Computed values

formula & symmetry & system & observed & method & remark & formation energy per atom [eV atom⁻¹] \\
\hline
La2CoZrO6 & P4/mmm & - & - & AM05 & doubtful: it includes the strain energy of another functional's geometry & -2.84 \\
CsLiTeO4 & I-4 & - & - & PBE & - & -1.48 \\
CaHfB4C4 & P4/m & - & - & PBEsol & - & -0.33 \\
Ge4Si5C5 & Cm & - & - & TPSS & doubtful: it includes the strain energy of another functional's geometry & 0.41 \\
Ge2InSbTe5 & P-3m1 & P-3m1 order with 33% unlike pairs & - & SevenNet-0 (machine-learned potential) & doubtful: it includes the strain energy of another functional's geometry & -0.18 \\
Ba2CoBiO6 & I4/mmm & - & - & PBE+U & - & -2.12 \\
HfVN2 & Pmmn & - & - & PBE & - & -1.26 \\
tetragonal PTO & P4mm & - & formation enthalpy -286.5 kcal/mol (distorted CaTiO3 type, 298 K) & PBEsol & doubtful: it includes the strain energy of another functional's geometry & -2.35 \\
TaNb2V3N6 & Pm & - & - & PBEsol & - & -1.33 \\
NiMn & R-3m & - & - & PBEsol & doubtful: it includes the strain energy of another functional's geometry & 0.07 \\
CoPdCu & P3m1 & - & - & PW91 & doubtful: it includes the strain energy of another functional's geometry & 0.09 \\
Mn3Co6Ga2Si & I4/mmm & - & - & PW91 & doubtful: it includes the strain energy of another functional's geometry & -0.28 \\